DFT results

compound	space group	system	functional	result
VB	Pnma	spin-restricted	r2SCAN meta-GGA	K<sub>0</sub> 287 GPa
orthorhombic ReO<sub>2</sub>	-	-	r2SCAN meta-GGA	calculated band gap 0.17 eV